Simulation summary

K2BiNpS4 (P2/m), 237Np Mössbauer spectrum
functional: r2SCAN+rVV10
isomer shift against NpAl2 (Np): 22 mm/s

K3NpO4(OH)2·2H2O (P21/c), 237Np Mössbauer spectrum
functional: r²SCAN
isomer shift against NpAl2 (Np): -77 mm/s
quadrupole coupling (Np): -126.70 mm/s
field gradient Vzz (Np): -64.8 ×10²¹ V/m²
field gradient's asymmetry (Np): 0.61